Calculated properties

Formula, System, Method, Remark, Result
"clean Si(001)-2×1, with its top two layers of Ge", "reaction Si2H6(g) → Si2H5* + H* (dissociative adsorption) at the two atoms of one dimer (bare Ge and bare Ge), 2.36 nm² cell", transition-state theory on HSE06-D3(BJ)//r²SCAN+rVV10, r2SCAN+rVV10 missed its lab check on barriers, "log10 of the rate constant of crossing the barrier in s⁻¹ (from the adsorbed state, 800 °C) 9.3; log10 of the rate constant of crossing the barrier in s⁻¹ (from the adsorbed state, 1000 °C) 9.8"
H-terminated Si(110) (one H per surface Si atom), "etch step (*Si)(*SiH)2SiF + HF(g) + HF(g) → (*SiH)2SiF2 + *SiH + HF(g) (HF breaking the Si-Si back bond, with a second HF as the proton's relay), supercell cross-section 1.25 nm²", transition-state theory on r²SCAN+rVV10, this method missed its lab check on barriers, "log10 of the rate constant of crossing the barrier in s⁻¹ (from the adsorbed state, 25 °C) -17.1; log10 of the rate constant of crossing the barrier in s⁻¹ (from the adsorbed state, 250 °C) -4.3; log10 of the rate constant of crossing the barrier in s⁻¹ (from the adsorbed state, 600 °C) 2.5"
α-cristobalite SiO2(101) with 4.9 single silanols per nm², "reaction O-HfI3* + NH3 → O-HfI2(NH2)* + HI (co-reactant's ligand exchange; following O-H* + HfI4 → O-HfI3* + HI; the grafted Hf is bonded to one O and one OH of the surface), 1.63 nm² cell", transition-state theory on rev-vdW-DF2//r²SCAN+rVV10, r2SCAN+rVV10 missed its lab check on barriers; a lower path may exist; the products lie above the transition state, "log10 of the rate constant of crossing the barrier in s⁻¹ (from the adsorbed state, 400 °C) 2.3"